DFT results

Crystal & Case & Method & Remark & Result \\
\hline
unsupported ($\bar{1}$01) nanosheet comprising 8 cationic layers of m-Hf$_{0.5}$Zr$_{0.5}$O$_2$ (P21/c) & Hf planes alternating with Zr planes, each surface with 1 excess O bound as peroxo species per 35 Å² cell & r²SCAN+rVV10 & not checked against measurements & spacing between cation layers 7 and 8 (counted from the face with the higher vacuum level) 1.893 Å \\
substrate-free HfO$_2$ film with a thickness of 10 cation layers, cut parallel to the (101) plane of the polar Pca21 crystal & polar c axis, bare surfaces & r²SCAN+rVV10 & not checked against measurements; it may have no barrier to the lower form; only metastable & spacing between cation layers 7 and 8 (counted from the polarization's positive face) 1.870 Å; spacing between cation layers 8 and 9 (counted from the polarization's positive face) 1.942 Å; spacing between cation layers 9 and 10 (counted from the polarization's positive face) 1.598 Å \\